beryllium diiodide (I41/acd, No. 142)
functional: r2SCAN-L
calculated VBM–CBM gap: 4.41 eV

Tl2O (R-3m)
functional: B3LYP
remark: it relaxed far from the starting structure
calculated VBM–CBM gap: 2.23 eV